Computed values

Al9SrY2 (R-3m) by r2SCAN+SOC => average DOS within approximately ±0.4 eV of the Fermi level 0.417 states/eV per atom
As3Ga4Sb (P1), Fe_{Ga} (site 8 of 8), 1 of 16 replaced by WC (remark: doubtful: the moment doesn't fit the electron count, so bands are partly filled on this k-mesh) => net spin magnetization integrated over the cell 3.68 μB, largest atomic spin magnetic moment 2.964 μB
AuCu2In4PdSn8 (C2/m) by MS-B86bl => average DOS within approximately ±0.4 eV of the Fermi level 0.448 states/eV per atom
Bi3S6Sc (R-3) by DFT (r2SCAN) => E_f -0.85 eV atom⁻¹
A15 PtV3 by DFT (LDA) => average DOS within approximately ±0.4 eV of the Fermi level 1.203 states/eV per atom
Mg2B (C2/m), C substituting for B, 1 in 18 by DFT (r2SCAN) => substitutional energy 0.71 eV
I5In4Rb, (100)-cut slab, roughly 11 Å in thickness, a {310} face of the cubic parent, outermost indium substituted with thallium by DFT (r2SCAN) => ionization potential (IP) 4.69 eV
Mn3Ni2 (P4/mmm) by DFT (r2SCAN) => net spin moment 2.64 μB per atom
AlGa6InSe2Te6 (Cm) by PET-OMat-S+D3(BJ) (machine-learned potential) => volume per atom 29.1 A^3/atom
BaSr2Zn (C2/m), neutral O_{i}, 32-site supercell by hybrid DFT (HSE06) => average DOS within approximately ±0.4 eV of the Fermi level 0.801 states/eV per atom
Br2Cl6NbTa (C2) by rev-vdW-DF2 => volume per atom 25.5 A^3/atom
BaO6Se2Sr (R-3), neutral H_{i}, 30-site supercell by DSH (remark: doubtful: differences from other cells or methods may come from unequal k-meshes, smearings or other settings) => largest atomic spin magnetic moment 0.182 μB